Formula	Space group	System	Theory	Result
Ba₂AgSb	Fm3̄m, No. 225	sheared by +3.38% between the [110] and [001] axes	PET-OMat-S (machine-learned potential)	elastic strain energy 1.858 meV/atom; τ 0.484 GPa
AlN	F-43m	-1% biaxial strain in the (111) plane	MACE-MPA-0+D3(BJ) (machine-learned potential)	elastic strain energy 3.302 meV/atom; direction-averaged in-plane stress σip (positive for tension) -5.118 GPa
pyrochlore Lu₂Ti₂O₇	-	-3% biaxial strain in (001), no Poisson relaxation	PBE	elastic strain energy 31.75 meV/atom; direction-averaged in-plane stress σip (positive for tension) -15.63 GPa
ordered Si₀.₁₂₅Ge₀.₈₇₅	Amm2, No. 38	uniaxially strained by +1% along [010]	Tersoff (force field)	elastic strain energy 1.016 meV/atom; uniaxial stress (tension positive) 1.455 GPa
InGaAl₄P₆	C222, No. 21	uniaxially strained by +0.75% along [010]	GFN1-xTB (tight binding)	elastic strain energy 0.237 meV/atom; uniaxial stress (tension positive) 0.464 GPa
Ca₃SiO	Imma, No. 74	(001) biaxial strain, ε = -2%	PET-OMAD-S (machine-learned potential)	elastic strain energy 7.406 meV/atom; direction-averaged in-plane stress σip (positive for tension) -3.010 GPa
Ni₃Au₃Sn₂	Pm, No. 6	(001) biaxial strain, ε = +1%	PBE	elastic strain energy 0.658 meV/atom; direction-averaged in-plane stress σip (positive for tension) 0.840 GPa
TiMoC	P3m1, No. 156	uniaxially strained by +0.5% along [0001]	MACE-MPA-0 (machine-learned potential)	elastic strain energy 0.356 meV/atom; uniaxial stress (tension positive) 1.865 GPa